{"formula": "fourth transition state in the aqueous cleavage of the Si-N bond of Si(OSiH3)2(NH2)-NHSiH3 (a cluster model of silicon oxynitride) by HF2⁻ with NH4⁺", "case": "3 further explicit waters, etchant at 1 mol/L, its parts already together, associative path; at this point: Si-N breaks", "xc": "B3LYP-D4/C-PCM", "Si-N distance (bond to the leaving group) [Å]": 3.021, "magnitude of the imaginary frequency [cm-1]": 69}
{"formula": "amorphous indium gallium zinc oxide with an atomic ratio of In:Ga:Zn = 10:1:1", "case": "In atom (bonded to 6 O at 2.13 to 2.30 Å), defect-free, melt-quenched sample 7", "xc": "HSE06 on r2SCAN geometries", "remark": "such values missed their lab check, which had only other elements; a learned potential made the glass", "quadrupole coupling C_Q of ¹¹⁵In [MHz]": 221}